First-principles data

Compound; Space group; System; Theory; Remark; Result
amorphous oxide with a metal composition of In:Ga:Zn = 5:1:3; -; "O atom (bonded to 4 In; 2.69 Å from the defect) at an O vacancy holding one H (charge +1; as H on metal; the missing O was bonded to 4 In; nearest metals In at 2.0 Å, In at 2.0 Å, In at 2.3 Å, In at 3.6 Å and In at 3.6 Å)"; r2SCAN meta-GGA; "not checked against measurements; a learned potential made the glass; without the cell's charged background, about 0.2 eV higher per unit of positive charge; with the core hole its sign may differ"; "O 1s binding energy shift in the initial-state approximation, relative to the O mean in the pristine film 0.18 eV; initial-state ΔBE(O 1s) vs. the same atom without the defect 0.27 eV"
hydroxylated α-Al2O3(0001), with 15.3 bridging OH per nm²; -; "band of the O-H stretch of weakly hydrogen-bonded OH bonded to two Al (the lower in wavenumber of 2 such; one mode per cell) at the reacting site before the step O-SiMe3* + AlMe3 → O-AlMe2* + SiMe4 (earlier: SiMe3(NMe2) binds at O-H and loses NMe2 as HNMe2), 1.4 nm² cell"; r2SCAN+rVV10; such values missed their lab check in r2SCAN+rVV10; "harmonic frequency 3853 cm^-1; ν̃_harm with H replaced by ²H 2803 cm^-1"
antipolar orthorhombic (Pbca) Hf0.25Zr0.75O2 with Ba on 6.25% of the cation sites and compensating vacancies on 3.12% of the O sites; -; stress-free, one quasi-random Zr23Hf7Ba2O62 cell; DFT (PBEsol); not checked against measurements; "pseudocubic short-axis length 5.014 Å; length of the middle pseudocubic axis 5.130 Å; length of the longest pseudocubic cell edge 5.285 Å"
clean m-ZrO2(-111); -; "surface Zr atom (bonded to 6 O, and to O of the adsorbate; 1.4 Å below the adsorbate-free surface's top heavy atom; one of 3 alike) beside intact adsorbed W(CO)6, at a coverage of 0.75/nm²"; r2SCAN ΔSCF on r2SCAN+rVV10 geometries; "its lab check passed, but had no case like this; less sure for a transition metal in a compound"; initial-state Zr 3d5/2 chemical shift referenced to the substrate signal 0.03 eV
Ge(100)-(2×1) whose dimer atoms each bear one Cl, after 12.5 O per nm² have adsorbed; -; reaction H2O(g) → O(surface) + H2(g), in-plane supercell area: 1.28 nm2; rev-vdW-DF2//r2SCAN+rVV10; "r2SCAN+rVV10 missed its lab check on metals; a rebuilt layer, which a real surface needn't reach"; cumulative average reaction energy up to this coverage, starting from zero 0.04 eV
the reaction Pt(CH3)3(Cp)* → Pt(CH3)3* + (Cp)* on Si-terminated PtSi(011) (axes b < a < c) precovered with 15.8 Si per nm²; -; 1.58 nm² cell; harmonic transition-state theory on RPBE//rev-vdW-DF2; "the search may have missed a lower arrangement of the layer; DFT didn't follow the whole path; may be too fast, as any rise to the separated fragments isn't counted; the reactant is unbound in this method, so this means little"; "log10 k_fwd (s⁻¹) at 200 °C 4.0; log10 k_fwd (s⁻¹) at 300 °C 5.4; log10 k_fwd (s⁻¹) at 400 °C 6.4"
Mn adatom at a close-packed Al(100) step; -; -; transition-state theory on r2SCAN+rVV10; "this method missed its lab check on barriers; the adatom is metastable, as it's lower once it enters or rearranges the surface; the prefactor is assumed, and may be tenfold off"; "rate constant k(25 °C) per path for descent of the step by the exchange mechanism 4.2e+07 s⁻¹; rate constant k(100 °C) per path for descent of the step by the exchange mechanism 4.4e+08 s⁻¹; rate constant k(250 °C) per path for descent of the step by the exchange mechanism 6.2e+09 s⁻¹; rate constant k(400 °C) per path for descent of the step by the exchange mechanism 2.7e+10 s⁻¹"
GaSe-type Ga2SeTe homobilayer with Se-terminated inner faces, Te-terminated outer faces and Ga pairs mid-layer, sliding from the AbbA BccB to the AbbA CaaC stacking; -; site order: bottom to top, uppercase = anion; optB86b-vdW; "not checked against measurements; sensitive to the choice of valence shells"; "layer-layer binding energy 18.44 meV/Å^2; energy barrier to lateral sliding of the layers 18.89 meV per unit cell; activation energy per unit area for layer sliding 1.408 meV/Å^2; critical shear stress for interlayer sliding 315 MPa"
monoclinic HfO2(-111) hydroxylated to 2.3 bridged and 2.3 terminal OH groups/nm²; -; "surface O atom (bonded to H and Hf, and to Ta of the adsorbate; 0.1 Å above the adsorbate-free surface's top heavy atom) beside the adsorbed product of the step O-H* + Ta(NMe2)5 → O-Ta(NMe2)4* + HNMe2, at a coverage of 0.76/nm²"; HSE06 ΔSCF on r2SCAN+rVV10 geometries; "its lab check passed, but had no case like this; the product may have lower forms"; "O 1s core-level binding energy (CLBE, from the surface's pre-adsorption vacuum level, aligned to one measured peak) 536.57 eV; O 1s core-level shift with respect to the substrate line 1.38 eV"
(101) face of α-cristobalite (SiO2) bearing 4.9 single silanols (≡Si–OH) per square nanometre; -; reaction O-H* + TiCp(OMe)3 → O-Ti(C5H5)(OMe)2* + MeOH (first ligand exchange), computational cell spanning 1.63 nm^2; transition-state theory on HSE06-D3(BJ)//r2SCAN+rVV10; r2SCAN+rVV10 missed its lab check on barriers; "decadic logarithm of the unimolecular rate constant (s⁻¹) for reaction of the adsorbed complex at 100 °C 4.7; decadic logarithm of the unimolecular rate constant (s⁻¹) for reaction of the adsorbed complex at 200 °C 6.1; decadic logarithm of the unimolecular rate constant (s⁻¹) for reaction of the adsorbed complex at 300 °C 7.1; decadic logarithm of the unimolecular rate constant (s⁻¹) for reaction of the adsorbed complex at 400 °C 7.7"
ordered Ga0.25Al0.75P; P-43m; point defect K_i, atomically ordered alloy, each species in equilibrium with its pure elemental phase; HSE06 hybrid DFT; "a lower state may be missing; not checked against measurements"; "formation energy ΔE_f with the Fermi level at the center of the bandgap 3.54 eV; ground-state defect charge for E_F − E_V = E_g/2 1 e; formation energy at the VBM for charge state +1 2.39 eV"
N6 Ta5; P63/mcm; vanadium diffusing interstitially; optB86b-vdW on r2SCAN geometries; "not checked against measurements; a lower path may be missing; may be a little too low, as the path may rely on the cell's periodic images"; "in-plane migration barrier, (001) plane 3.89 eV; upper bound on the barrier to 3D long-range migration, E_m 6.52 eV; dissolution energy of V at the rate-limiting saddle point (reference: bulk vanadium) 4.84 eV"
loss of one H atom from adsorbed NH3 to the Ru(0001) surface, leaving NH2* and H*, at a PF3 precoverage of 2.9 per nm²; -; periodic surface cell of 1.02 square nanometres; RPBE//rev-vdW-DF2; -; "energy barrier for the surface reaction from the adsorbed initial state 1.43 eV; E_TS − E(separately adsorbed products) 1.29 eV; change in transition-state energy from the clean surface, with both energies relative to the gas -0.09 eV"
clean Ta(110) surface after uptake of 19.6 Cl atoms/nm²; -; reaction HCl(g) → Cl(surface) + 1/2 H2(g), in-plane supercell area: 0.92 nm2; rev-vdW-DF2//r2SCAN+rVV10; "r2SCAN+rVV10 missed its lab check; a rebuilt layer, which a real surface needn't reach"; cumulative average reaction energy up to this coverage, starting from zero -1.24 eV
4H-silicon carbide; -; O_C-Sc_Si associate, 4H polytype, charge 0, spin 1/2, on the hexagonal site of C and the quasi-cubic site of Si, about C1 symmetry, nucleus: O with 2 Si at 1.73 Å and 1 Sc at 2.05 Å, part of the defect, 2.54 Å from the atom with the most spin; HSE06 hybrid DFT; -; "a_iso(¹⁷O) -106 MHz; anisotropic ¹⁷O hyperfine coupling constant b (A∥ = a + 2b) -11.2 MHz; ¹⁷O quadrupole coupling constant -5.39 MHz; asymmetry parameter η 0.24; Voronoi spin population of the atom 0.103 electrons; site-projected net spin of s character (PAW sphere) 0.011 electrons"
amorphous oxide with a metal composition of In:Ga:Zn = 2:3:1; -; O atom (bonded to 1 In and 2 Ga at 1.85 to 2.10 Å), no defects, quench #7; LAK on r2SCAN geometries; "such values missed their lab check; a learned potential made the glass"; ¹⁷O C_Q 4.25 MHz
(110) face of GaSb with no preadsorbed species; -; "etch step *Ga + *SbH2 + HCl(g) → *Ga-Cl + SbH3(g) (HCl turning SbH2 into SbH3; once the site has reacted with 2 HCl), lateral cell size: 1.58 nm²"; RPBE//r2SCAN+rVV10; "not checked against measurements; a better way to the gas may need less"; desorption energy of the gas-phase product -0.29 eV
clean (10-10)-oriented AlN surface; -; "F atom (bonded to C; F-C 1.33 Å) of intact adsorbed octafluorocyclobutane, at a coverage of 1.08/nm²"; PBEsol ΔSCF on r2SCAN+rVV10 geometries; "its lab check passed, but had no case like this; less sure, as electrons probably drifted into a level that the hole pulls down"; F 1s core-level binding energy (CLBE, from the surface's pre-adsorption vacuum level, aligned to one measured peak) 694.11 eV
diamond (carbon); -; Ge_C-C_i associate, charge +1, C1 but nearly Cs symmetry, local vibrational mode: the highest of 3 found about its light atoms, mainly a stretch of C-C; HSE06 at r2SCAN's lattice; -; harmonic vibrational frequency 1888 cm^-1
ordered Hf0.5Zr0.5O2; Pc; Al_Hf-W_Hf associate, polar orthorhombic phase, Hf and Zr in alternate (001) planes, charge -1, spin 1, about C1 symmetry, nucleus: Zr with 7 O at 2.02 to 2.34 Å, 3.41 Å from the atom with the most spin; r2SCAN on HSE06 geometries; "hardly checked against measurements for such a metal; the isotropic part lacks core polarization; in a test radical the isotropic part was over 25% off the all-electron value"; b(⁹¹Zr) (axial hf coupling, A∥ = a + 2b) 0.23 MHz
Al3 Ni2; P-3m1; point defect Nb_Al, lowest-energy inequivalent site; optB86b-vdW on r2SCAN geometries; not checked against measurements; heat of solution of niobium (references: bulk Nb and bulk Al) 1.71 eV
CF3CO adsorbed on the Ir(100) surface; -; -; rev-vdW-DF2; -; "net adsorbate charge (Bader partitioning of the electron density) -0.74 e; work function change upon adsorption at one adsorbate per 1.19 nm² 0.29 eV; harmonic ν_max of the adsorbate 1175 cm^-1"
Fe; Im-3m; Cl migration by the interstitial mechanism, ferromagnetic; r2SCAN on rescaled RPBE geometries; "not checked against measurements; the small cell strains the interstitial, raising its energy; the small cell strains the saddle, raising its energy; this functional tends to overestimate metals' moments"; "migration barrier for 3D diffusion without ZPE correction 0.41 eV; ZPE-corrected 3D migration barrier (ZPE from RPBE) 0.40 eV"
gaseous CoOI; -; name: iodooxocobalt; binary-encounter-Bethe (BEB) theory on G0W0 levels//ωB97X-D3(BJ); not checked against measurements; "electron-impact TICS at 70 eV 9.98 Å²; electron-impact TICS at 100 eV 9.72 Å²; electron-impact TICS at 200 eV 7.98 Å²; electron-impact TICS at 500 eV 4.96 Å²; electron-impact TICS at 1000 eV 3.10 Å²"